Calculated properties

Crystal	Space group	Functional	Result
V2YYbO8	I-4m2, #119	r²SCAN	effective mass of holes in the a–b plane 45 m_0; hole eff. mass (c direction) 18 m_0
Cs5Au4I	P4/mmm	r²SCAN	effective mass of holes in the a–b plane 0.35 m_0; hole eff. mass (c direction) 0.55 m_0
NaKGeF6	Pnma, #62	r²SCAN	hole mass along the b-axis 7.4 m_0; hole mass along the a-axis 22 m_0; hole eff. mass (c direction) 29 m_0
BaPb(SO4)2	Pmc21	r²SCAN	hole eff. mass (c direction) 4.3 m_0; hole mass along the b-axis 11 m_0; hole mass along the a-axis 13 m_0
PbNi2F6	P-31m	r2SCAN+U	effective mass of holes in the a–b plane 2.4 m_0; hole eff. mass (c direction) 1.7 m_0
SnAg2Te2	Pm, #6	r2SCAN+rVV10	hole mass along the a-axis 0.25 m_0; hole mass along the b-axis 0.32 m_0; effective mass of holes along c* 0.58 m_0
RbCuFeP2O8	P21/c, #14	r2SCAN+U	hole effective mass at 2° from the c axis 9.1 m_0; hole mass along the b-axis 12 m_0; mh* (2° from a*) 44 m_0
C7H3F3O2	P21/c	r2SCAN+rVV10	hole effective mass at 11° from the c axis 2.9 m_0; mh* (11° from a*) 5.2 m_0; hole mass along the b-axis 30 m_0
Bi2Ca3	P-3m1, #164	r2SCAN+rVV10	effective mass of holes in the a–b plane 1.3 m_0; hole eff. mass (c direction) 0.13 m_0
ThAgCsS3	Cmcm, #63	r2SCAN+rVV10	hole mass along the a-axis 0.99 m_0; hole eff. mass (c direction) 1.4 m_0; hole mass along the b-axis 3.0 m_0
C10H6Br2Cl4CuN2	C2/c	r2SCAN+rVV10	hole mass along the a-axis 5.8 m_0; hole mass along the b-axis 13 m_0
ScNiZnO4	C2/c, #15	r2SCAN+U	hole effective mass at 11 degrees from the direction perpendicular to the ab plane 1.1 m_0; mh at 11° to [100] 2.2 m_0; hole mass along the b-axis 5.4 m_0